[r2SCAN+U+rVV10] Cr₃TeI₆Br (P3m1): magnetisation μ0M = 0.30 T
[r2SCAN+U] UNaBrCl₄ (C2/m): magnetisation μ0M = 0.092 T